Calculations on LaAgTi2O6(10-2) surface (Pc, No. 7) with r2SCAN yield a surface energy per unit area of 1.15 J/m2.